Calculated properties

r2SCAN+U with 0 eV on V predicts that the (001) surface of ThPa3NbV4Si3O28 (space group P1) (on: anion, u: V 0) has a H adsorption energy at an anion site of -1.70 eV.
r2SCAN+U gives a (001) slab of SnV$_{9}$O$_{25}$ (space group P$\bar{1}$) (on: anion) a H adsorption energy at an anion site of -2.98 eV.
r2SCAN+U predicts that a (20$\bar{1}$) slab of LiCoP$_{2}$O$_{7}$ (space group C2) has a H adsorption energy at an anion site of -2.87 eV.
r2SCAN predicts that a (11$\bar{2}$0) slab of BiMg$_{2}$ScO$_{6}$ (space group R3) (on: anion) has a H adsorption energy at an anion site of -2.59 eV.
r2SCAN+U predicts that a (010) slab of Mo$_{9}$O$_{26}$ (space group P2/c) has a H adsorption energy at an anion site of -0.94 eV.
r2SCAN gives a (010) slab of BiGaHfSnO$_{8}$ (space group Imm2) (on: anion) a H adsorption energy at an anion site of -2.78 eV.
r2SCAN predicts that a (010) slab of BiGaSn$_{2}$O$_{8}$ (space group Immm) (on: anion) has a H adsorption energy at an anion site of -1.75 eV.
r2SCAN gives a (001) slab of Y$_{2}$CrO$_{6}$ (space group P2$_{1}$/m) a H adsorption energy at an anion site of -0.55 eV.
r2SCAN+U predicts that a (010) slab of Ca$_{2}$FeCrO$_{5}$ (space group Pmc2$_{1}$) (on: anion) has a H adsorption energy at an anion site of -0.99 eV.
r2SCAN+U predicts that the (111) surface of V2O5 (space group P42/mbc) (on: anion) has a H adsorption energy at an anion site of -1.17 eV.
r2SCAN+U gives a (001) slab of TaVO$_{5}$ (space group P4/n) (on: anion) a H adsorption energy at an anion site of -0.79 eV.
r2SCAN+U gives a (001) slab of CrTi$_{23}$O$_{48}$ (space group P1) a H adsorption energy at an anion site of -1.17 eV.
r2SCAN gives a (010) slab of Pb$_{3}$HfO$_{8}$ (space group P2/c) (on: anion) a H adsorption energy at an anion site of -2.02 eV.